{"formula": "UO2(H2PO2)2·H2O", "sg": "P21/c", "xc": "r2SCAN+rVV10 shifted to the HSE06 gap", "E_onset (direct absorption, α = 1/μm) [eV]": 4.64, "computed absorption onset relative to the band gap [eV]": 0.14, "E_onset (direct absorption, α = 10/μm) [eV]": 4.86, "direct optical absorption coefficient α at λ = 589 nm [per μm]": 0.00, "ideal PCE at 0.5 μm absorber thickness (direct transitions only) [%]": 0.0}